First-principles data

[PET-MAD-S 1.6 (machine-learned potential)] Ga2BiSb (P-4m2): alloy formation enthalpy from the F-43m parent compounds GaSb and GaBi = 9.340 meV per atom